Simulation summary

compound  system  theory  remark  result
H-covered Ru(0001) (θ = 1 ML, fcc sites)  N atom (in C3H2CoNO4; bonded to H, O and Co, and to Ru of the surface) of reacted Co(CO)3(NO) (turned into C3HCoNO4 (with H from the slab, on H and Ru)), coverage 0.99 per nm²  r2SCAN ΔSCF on r2SCAN+rVV10 geometries  not checked against measurements; other products may be lower  core-level N 1s binding-energy shift (relative to N bonded to O and Co in gaseous Co(CO)3(NO), after adding the adsorbate-free surface's work function) -4.25 eV; initial-state part of the N 1s shift (relative to N bonded to O and Co in gaseous Co(CO)3(NO), after adding the adsorbate-free surface's work function) -1.78 eV; final-state (screening) part of the N 1s shift (relative to N bonded to O and Co in gaseous Co(CO)3(NO), after adding the adsorbate-free surface's work function) -2.47 eV
beta-silicon nitride  Si-site Al, charge -1, atom: N with 2 Si at 1.69 Å and 1 Al at 1.83 Å, 1.8 Å from the defect  PBEsol ΔSCF on r2SCAN geometries  such values missed their lab check  core-level N 1s binding-energy shift (relative to the same site in the perfect crystal) -1.33 eV; core-level N 1s binding-energy shift (relative to the mean over N's sites in the perfect crystal) -1.23 eV
α-cristobalite SiO$_{2}$(101) with 4.9 Q³ silanols/nm²  N atom (in a molecule with no bond to the surface; bonded to 2 C and Sn; accepting an H bond from O; one of 3 alike) of intact adsorbed Sn(NMe2)4, coverage 0.61 per nm²  r2SCAN ΔSCF on r2SCAN+rVV10 geometries  not checked against measurements  core-level N 1s binding-energy shift (relative to N bonded to 2 C and Sn in gaseous Sn(NMe2)4) 1.18 eV; initial-state part of the N 1s shift (relative to N bonded to 2 C and Sn in gaseous Sn(NMe2)4) 1.92 eV; final-state (screening) part of the N 1s shift (relative to N bonded to 2 C and Sn in gaseous Sn(NMe2)4) -0.74 eV
hydroxyl-covered monoclinic HfO$_{2}$(-111) with OH densities of 2.3 nm⁻² (terminal) and 2.3 nm⁻² (bridging)  N atom (bonded to 2 H and C, and to Hf of the surface; donating an H bond to O) of intact adsorbed BuNH2, coverage 0.76 per nm²  PBEsol ΔSCF on r2SCAN+rVV10 geometries  not checked against measurements  core-level N 1s binding-energy shift (relative to N bonded to 2 H and C in gaseous BuNH2) -0.25 eV
wurtzite gallium nitride  Ga-site B adjacent to the H interstitial, charge +1, atom: N with 1 B at 1.52 Å and 3 Ga at 2.03 to 2.05 Å, 1.5 Å from the defect  r2SCAN ΔSCF  such values missed their lab check  core-level N 1s binding-energy shift (relative to the perfect crystal) 0.98 eV; initial-state part of the N 1s shift (relative to the perfect crystal) 0.94 eV; final-state (screening) part of the N 1s shift (relative to the perfect crystal) 0.04 eV
wurtzite aluminum nitride  Al-site Sc, charge 0, atom: N with 3 Al at 1.86 to 1.88 Å and 1 Sc at 2.04 Å, 2.0 Å from the defect  PBEsol ΔSCF on r2SCAN geometries  such values missed their lab check  core-level N 1s binding-energy shift (relative to the perfect crystal) -0.36 eV
Si(100)-p(2×2) (clean, buckled dimers)  N atom (in C4H10N; bonded to 2 C, and to Si of the surface) of reacted SiH3(NEt2) (split into SiH3 (on Si) and C4H10N (on Si)), coverage 0.85 per nm²  r2SCAN ΔSCF on r2SCAN+rVV10 geometries  not checked against measurements; other products may be lower  core-level N 1s binding-energy shift (relative to N bonded to 2 C and Si in gaseous SiH3(NEt2)) -0.99 eV; initial-state part of the N 1s shift (relative to N bonded to 2 C and Si in gaseous SiH3(NEt2)) 1.00 eV; final-state (screening) part of the N 1s shift (relative to N bonded to 2 C and Si in gaseous SiH3(NEt2)) -1.99 eV
a-Al$_{2}$O$_{3}$ functionalized with OH at 7.2 groups/nm²  N atom (in C12H33HfN4; bonded to H, 2 C and Hf; donating an H bond to O) of reacted Hf(NEtMe)4 (turned into C12H33HfN4 (with H from the slab, on O)), coverage 0.45 per nm²  HSE06 ΔSCF on r2SCAN+rVV10 geometries  not checked against measurements; one small patch, and a learned potential made the glass; the surface is metastable, as it has a lower form; other products may be lower  core-level N 1s binding-energy shift (relative to N bonded to 2 C and Hf in gaseous Hf(NEtMe)4) 1.99 eV